Simulation summary

Formula	Symmetry	Case	Theory	Remark	Result
2H-AlN	-	substitutional nickel impurity at the aluminum site, μ_tot(q = +1) = 2 μB, μ_tot(q = 0) = 3 μB	DD-r2SCAN + one-dimensional multiphonon theory with HSE06 coupling	near or past the s-wave limit, so it only shows fast capture; depends on where the coupling is taken; such values missed their lab check badly, and real capture can be far faster	hole trapping cross-section at room temperature, direct multiphonon mechanism, trap charge 0 before capture 7.1e-14 cm²
InGaZnO4	P2/m	Co on Ga's site, with its cations ordered, net spin 3 μB at charge +1 and 4 μB at charge 0	HSE06 + one-dimensional multiphonon theory	the spin is unsure; other routes probably dominate; such values missed their lab check badly, and real capture can be far faster	electron-capture cross section of the +1 charge state at room temperature, direct multiphonon process 2.2e-21 cm²; electron-capture cross section of the +1 charge state at 150 K, direct multiphonon process 4.5e-22 cm²; electron-capture cross section of the +1 charge state at 450 K, direct multiphonon process 1.2e-20 cm²; Cn (300 K, direct multiphonon capture, defect charge q = +1 before capture) 5e-14 cm³/s; activation energy of the electron capture cross-section near 300 K, charge state +1 0.10 eV
β-Si3N4	-	substitutional yttrium impurity at the silicon site, μ_tot(q = +1) = 2 μB, μ_tot(q = 0) = 1 μB	HISS + one-dimensional multiphonon theory with HSE06 coupling	it has rearranged away from the named sites; such values missed their lab check badly, and real capture can be far faster	hole trapping cross-section at room temperature, direct multiphonon mechanism, trap charge 0 before capture 1.1e-15 cm²
4H-SiC	-	substitutional technetium impurity at the silicon site, at a hexagonal (h) Si lattice site, total spin moment 1 μB in the 0 charge state and 0 μB in the -1 charge state	DD-r2SCAN + one-dimensional multiphonon theory with HSE06 coupling	other routes probably dominate; such values missed their lab check badly, and real capture can be far faster	electron-capture cross section of the 0 charge state at room temperature, direct multiphonon process 3.5e-19 cm²
α-GaN	-	substitutional potassium impurity at the gallium site, μ_tot(q = 0) = 2 μB, μ_tot(q = -1) = 1 μB	DD-r2SCAN + one-dimensional multiphonon theory with HSE06 coupling	the spin is unsure; from an extrapolated curve; other routes probably dominate; such values missed their lab check badly, and real capture can be far faster	hole trapping cross-section at room temperature, direct multiphonon mechanism, trap charge -1 before capture 4.6e-17 cm²
monoclinic HfO2	P21/c	Y on Hf's site, net spin 1 μB at charge 0 and 0 μB at charge -1	DD-r2SCAN + one-dimensional multiphonon theory with HSE06 coupling	the same atoms are lower as another defect; the carrier changes its orbital on the way; the host also self-traps holes; from an extrapolated curve; near or past the s-wave limit, so it only shows fast capture; such values missed their lab check badly, and real capture can be far faster	hole trapping cross-section at room temperature, direct multiphonon mechanism, trap charge -1 before capture 1.9e-12 cm²
diamond cubic Si	-	complex of substitutional gold and substitutional aluminum, μ_tot(q = -1) = 1 μB, μ_tot(q = -2) = 0 μB	HISS + one-dimensional multiphonon theory with HSE06 coupling	such values missed their lab check badly, and real capture can be far faster	electron-capture cross section of the -1 charge state at room temperature, direct multiphonon process 3.9e-17 cm²
cubic GaAs	-	gallium-site vacancy, μ_tot(q = -1) = 2 μB, μ_tot(q = -2) = 1 μB	r2SCAN + one-dimensional multiphonon theory with HSE06 coupling	the carrier changes its orbital on the way; from an extrapolated curve; other routes probably dominate; such values missed their lab check badly, and real capture can be far faster	hole trapping cross-section at room temperature, direct multiphonon mechanism, trap charge -2 before capture 6.6e-17 cm²
cubic BAs	F-43m	boron-site vacancy, μ_tot(q = 0) = 3 μB, μ_tot(q = -1) = 2 μB	r2SCAN + one-dimensional multiphonon theory with HSE06 coupling	the spin is unsure; from an extrapolated curve; other routes probably dominate; such values missed their lab check badly, and real capture can be far faster	hole trapping cross-section at room temperature, direct multiphonon mechanism, trap charge -1 before capture 1.5e-16 cm²
cubic In2O3	-	substitutional phosphorus impurity at the oxygen site, μ_tot(q = +4) = 1 μB, μ_tot(q = +3) = 0 μB	HISS + one-dimensional multiphonon theory with HSE06 coupling	it has rearranged away from the named sites; one charge is never the lowest (negative U); one vibration describes it poorly; from an extrapolated curve; near or past the s-wave limit, so it only shows fast capture; such values missed their lab check badly, and real capture can be far faster	electron-capture cross section of the +4 charge state at room temperature, direct multiphonon process 1.8e-14 cm²
alpha-quartz SiO2	P3221	S on O's site, net spin 1 μB at charge +1 and 0 μB at charge 0	r2SCAN + one-dimensional multiphonon theory with HSE06 coupling	such values missed their lab check badly, and real capture can be far faster	hole trapping cross-section at room temperature, direct multiphonon mechanism, trap charge 0 before capture 3.7e-16 cm²
beta-Ga2O3	-	substitutional chromium impurity at the gallium site, 4-fold O-coordinated Ga site, mean distance 1.84 Å, total magnetic moment 1 μB for q = +2 and 2 μB for q = +1, metastable configuration for q = +1	HISS + one-dimensional multiphonon theory with HSE06 coupling	the host also self-traps holes; the repulsion is overstated; such values missed their lab check badly, and real capture can be far faster	hole trapping cross-section at room temperature, direct multiphonon mechanism, trap charge +1 before capture 3.6e-21 cm²
zincblende InP	-	substitutional lithium impurity at the indium site, μ_tot(q = -1) = 1 μB, μ_tot(q = -2) = 0 μB	DD-r2SCAN + one-dimensional multiphonon theory with HSE06 coupling	from an extrapolated curve; near or past the s-wave limit, so it only shows fast capture; such values missed their lab check badly, and real capture can be far faster	hole trapping cross-section at room temperature, direct multiphonon mechanism, trap charge -2 before capture 1.2e-13 cm²
sapphire (Al2O3)	-	interstitial ruthenium atom, μ_tot(q = +1) = 1 μB, μ_tot(q = 0) = 2 μB	r2SCAN + one-dimensional multiphonon theory with HSE06 coupling	the spin is unsure; from an extrapolated curve; near or past the s-wave limit, so it only shows fast capture; such values missed their lab check badly, and real capture can be far faster	electron-capture cross section of the +1 charge state at room temperature, direct multiphonon process 1.8e-13 cm²
hexagonal La2O3	P-3m1	interstitial H, net spin 1 μB at charge 0 and 0 μB at charge -1, in a metastable form at charge 0	HISS + one-dimensional multiphonon theory with HSE06 coupling	one charge is never the lowest (negative U); the host also self-traps holes; other routes probably dominate; near or past the s-wave limit, so it only shows fast capture; such values missed their lab check badly, and real capture can be far faster	hole trapping cross-section at room temperature, direct multiphonon mechanism, trap charge -1 before capture 2.1e-16 cm²